Simulation summary

Crystal & Symmetry & Case & Functional & Remark & Result \\
\hline
Pt3In2 & P63/mmc & Ni substituting for Pt, 1 in 24 & PET-OMat-S (machine-learned potential) & - & substitution energy 0.6 eV \\
Ag2CdGeS4 & Pna2_1 & Au incorporated on the Cd sublattice, substituted fraction x = 1/4 & SOGGA & doubtful: it includes the strain energy of another functional's geometry & substitution energy 1.8 eV \\
ordered ZrIn0.5Al0.5(110) & P4/mmm & film thickness 4.3 Å & DFT-LDA & - & work function 3.9 eV \\
AgIn2SbTe2(100) & Cmc2_1 & film thickness 13.7 Å & HSE06 hybrid DFT & - & electron affinity 3.9 eV \\